Simulation summary

At the DD-RSH-CAM level, Mg-site Ca (CaMg) in rutile MgF2 (P4_2/mnm, tetragonal) (remark: this charge state isn't settled) shows a d_min(Ca–F), q = +1 of 2.11 angstrom, a Ca dopant offset from the lattice site at q = +1 of 0.32 angstrom, a d_min(Ca–F), q = 0 of 2.17 angstrom and a Ca dopant offset from the lattice site at q = 0 of 0.00 angstrom.